Calculated properties

r2SCAN+rVV10 run on (111)-oriented TiN with O on every N site of the next growth layer and H attached to one of every three such O atoms, Ta atom (bonded to H and 5 Cl) of intact adsorbed TaCl5, coverage 1.08 per nm² (remark: an idealized termination; a bond of the surface opens) finished: interatomic distance between bonded Ta and H atoms = 1.81 Å, minimum Ta–Cl bond length = 2.29 Å, largest bond length d(Ta–Cl) = 2.55 Å, Δz above the uppermost heavy atom of the adsorbate-free surface = 3.6 Å